DFT results

ZrAsS in Immm
functional: LDA
remark: without LO-TO splitting
top zone-centre optical mode: 327 1/cm

rhombohedral Al2B3P4As in No. 160
functional: MACE-MPA-0 (machine-learned potential)
remark: without LO-TO splitting
top zone-centre optical mode: 608 1/cm

tetragonal KHI2 in No. 140
functional: LDA
remark: without LO-TO splitting
top zone-centre optical mode: 1077 1/cm

monoclinic AgTl2CrCl6 in No. 12
functional: PET-OMat-S (machine-learned potential)
remark: without LO-TO splitting
top zone-centre optical mode: 280 1/cm

tetragonal Mg5Pd4In4 in No. 87
functional: SevenNet-0 (machine-learned potential)
remark: without LO-TO splitting
top zone-centre optical mode: 240 1/cm

PbBiO2F in P21/m
functional: PBEsol
remark: without LO-TO splitting
top zone-centre optical mode: 466 1/cm

trigonal IrCo4Ag3 in No. 156
functional: PBEsol
remark: without LO-TO splitting
top zone-centre optical mode: 298 1/cm

orthorhombic MnFe2Co2 in No. 69
functional: PBEsol
remark: without LO-TO splitting
top zone-centre optical mode: 310 1/cm

tetragonal V2CrCo in No. 123
functional: PBEsol
remark: without LO-TO splitting
top zone-centre optical mode: 336 1/cm

tetragonal Ba4CaZn in No. 123
functional: AM05
remark: without LO-TO splitting
top zone-centre optical mode: 129 1/cm

rhombohedral Pt3Ni5 in No. 160
functional: MEAM (force field)
remark: without LO-TO splitting
top zone-centre optical mode: 296 1/cm

hexagonal Ti4InSiC2 in No. 187
functional: PBEsol
remark: without LO-TO splitting
top zone-centre optical mode: 648 1/cm

tetragonal Y5NiSe4 in No. 87
functional: MACE-MPA-0 (machine-learned potential)
remark: without LO-TO splitting
top zone-centre optical mode: 179 1/cm

TaWMoSi6 in I4mm
functional: PBEsol
remark: without LO-TO splitting
top zone-centre optical mode: 428 1/cm

rhombohedral VMo2C2 in No. 166
functional: PET-OMat-S (machine-learned potential)
remark: without LO-TO splitting
top zone-centre optical mode: 656 1/cm

orthorhombic MgRuGa in No. 38
functional: PBEsol
remark: without LO-TO splitting
top zone-centre optical mode: 365 1/cm

rhombohedral Ti2V2W3 in No. 166
functional: PET-OMat-S (machine-learned potential)
remark: without LO-TO splitting
top zone-centre optical mode: 256 1/cm

rhombohedral Cr2Pd2C in No. 166
functional: PBEsol
remark: without LO-TO splitting
top zone-centre optical mode: 728 1/cm

K2IrO4 in C2/m
functional: SevenNet-0 (machine-learned potential)
remark: without LO-TO splitting
top zone-centre optical mode: 734 1/cm

monoclinic SnBiSe3 in No. 11
functional: PBEsol
remark: without LO-TO splitting
top zone-centre optical mode: 196 1/cm

monoclinic SrLaCuSe3 in No. 11
functional: PBEsol
remark: without LO-TO splitting
top zone-centre optical mode: 193 1/cm

NbSiSe in P4/nmm
functional: rVV10
remark: without LO-TO splitting
top zone-centre optical mode: 433 1/cm

tetragonal TaAl6 in No. 139
functional: MACE-MPA-0 (machine-learned potential)
remark: without LO-TO splitting
top zone-centre optical mode: 267 1/cm

triclinic Pd13Sn2 in No. 2
functional: PET-OMat-S (machine-learned potential)
remark: without LO-TO splitting
top zone-centre optical mode: 193 1/cm